DFT results

low-density amorphous InGaZnO4 (5.53 g/cm³), Zn atom (bonded to 3 O at 1.85 to 1.95 Å), non-defective cell, melt-quench realization 2 by r2SCAN with semicore states (remark: such values missed their lab check; a learned potential made the glass) => C_Q(⁶⁷Zn) 48.6 MHz